RPBE//r²SCAN+rVV10 run on pristine Ru(0001), reaction Hacac → C5H7O2* + H* (by C-H scission; Hacac = acetylacetone (enol)), simulation cell cross-section 1.01 nm² (remark: not checked against measurements) finished: ΔE, separated reactants → adsorbed products, annealed surface = -0.27 eV
ωB97M-V//r²SCAN+rVV10 run on amorphous SiO2 with 4.1×10¹⁴ OH/cm², reaction O-H* + HfCl4 → O-HfCl3* + HCl at a full inhibitor layer of butanoic acid (bound by nPrCOOH + OH* → C4H7O2* + H2O; 3.4 per nm²), less one molecule per cell,, simulation cell cross-section 1.45 nm² (remark: not checked against measurements; one patch of a glass that a learned potential made; the slab has a lower form) finished: ΔE_rxn (separated reactants → adsorbed products) = -1.24 eV
r²SCAN+rVV10//rev-vdW-DF2 run on CHCCH(ads) → CHC(ads) + CH(ads) on Mo(321) (remark: not checked against measurements) finished: ΔE_rxn (species adsorbed separately) = -0.55 eV